Within r2SCAN with the coupling to phonons, Ti3Mo4C7 (space group R-3m) is found to have a linear specific heat coefficient at the r2SCAN level of 6.19 mJ/(mol K²).
Within r2SCAN with the coupling to phonons, MgMo2N3 (space group P63/mmc) is found to have a linear specific heat coefficient at the r2SCAN level of 3.72 mJ/(mol K²).
NdZnSi (space group P-6m2) was studied in r2SCAN with the coupling to phonons, where its linear specific heat coefficient at the r2SCAN level equals 4.87 mJ/(mol K²).
HfTa3Nb4 (space group Im-3m) was studied in r2SCAN with the coupling to phonons, where its linear specific heat coefficient at the r2SCAN level equals 67.81 mJ/(mol K²).
Within r2SCAN with the coupling to phonons, NaMo3N4 (space group R3m) is found to have a linear specific heat coefficient at the r2SCAN level of 13.07 mJ/(mol K²).
Within r2SCAN with the coupling to phonons, Nb2V3Ge (space group P63/mmc) is found to have a linear specific heat coefficient at the r2SCAN level of 24.98 mJ/(mol K²).
Zr2Nb2In (space group P4/nmm) was studied in r2SCAN with the coupling to phonons, where its linear specific heat coefficient at the r2SCAN level equals 23.56 mJ/(mol K²).
Within r2SCAN with the coupling to phonons, Nb2B2C (space group R-3m) is found to have a linear specific heat coefficient at the r2SCAN level of 7.25 mJ/(mol K²).
NbRuSn (space group F-43m) was studied in r2SCAN with the coupling to phonons, where its linear specific heat coefficient at the r2SCAN level equals 27.38 mJ/(mol K²).
HoYRu2B4 (space group Pmc21) was studied in r2SCAN with the coupling to phonons, where its linear specific heat coefficient at the r2SCAN level equals 27.97 mJ/(mol K²).
SrCu2Ga (space group R-3m) was studied in r2SCAN with the coupling to phonons, where its linear specific heat coefficient at the r2SCAN level equals 6.54 mJ/(mol K²).
Within r2SCAN with the coupling to phonons, Ti2NbWC4 (space group P63/mmc) is found to have a linear specific heat coefficient at the r2SCAN level of 7.72 mJ/(mol K²).
Within r2SCAN with the coupling to phonons, Zr5Ge3 (space group P63/mcm) is found to have a linear specific heat coefficient at the r2SCAN level of 9.37 mJ/(mol K²).
Li2ScTiB6 (space group P-6m2) was studied in r2SCAN with the coupling to phonons, where its linear specific heat coefficient at the r2SCAN level equals 8.65 mJ/(mol K²).
Within r2SCAN with the coupling to phonons, ScW2C3 (space group P63/mmc) is found to have a linear specific heat coefficient at the r2SCAN level of 8.89 mJ/(mol K²).
Within r2SCAN with the coupling to phonons, ZrNb2SnH6 (space group I4/mmm) is found to have a linear specific heat coefficient at the r2SCAN level of 10.61 mJ/(mol K²).
Within r2SCAN with the coupling to phonons, Mg3B4O (space group R-3m) is found to have a linear specific heat coefficient at the r2SCAN level of 5.49 mJ/(mol K²).
Zr5TiN6 (space group C2/m) was studied in r2SCAN with the coupling to phonons, where its linear specific heat coefficient at the r2SCAN level equals 19.08 mJ/(mol K²).
W9C4 (space group R32) was studied in r2SCAN with the coupling to phonons, where its linear specific heat coefficient at the r2SCAN level equals 19.45 mJ/(mol K²).
NiBe2Al4 (space group Cmcm) was studied in r2SCAN with the coupling to phonons, where its linear specific heat coefficient at the r2SCAN level equals 6.14 mJ/(mol K²).
Zr6N5 (space group R-3m) was studied in r2SCAN with the coupling to phonons, where its linear specific heat coefficient at the r2SCAN level equals 14.62 mJ/(mol K²).
Sm3Bi7 (space group Immm) was studied in r2SCAN with the coupling to phonons, where its linear specific heat coefficient at the r2SCAN level equals 23.89 mJ/(mol K²).
Nb3As2Te2 (space group R3m) was studied in r2SCAN with the coupling to phonons, where its linear specific heat coefficient at the r2SCAN level equals 16.90 mJ/(mol K²).
Within r2SCAN with the coupling to phonons, V6GeAs (space group Pm-3) is found to have a linear specific heat coefficient at the r2SCAN level of 32.85 mJ/(mol K²).